DFT results

Q: What does DFT (r2SCAN) give for Rb4TeSSe4 (space group Cm, monoclinic)?
A: The density is 3.866 g/cm³, the mean distance to the nearest neighbour is 2.811 Å, the lattice constant a is 11.06 Å, the lattice constant b is 7.901 Å, the lattice constant c is 8.039 Å and the β of the conventional cell is 91.34 °.

Task: estimate the WC result for the (110) surface of Pb4SnS5 (space group I4/m) (19.7 Å film).
Answer: electron affinity 3.61 eV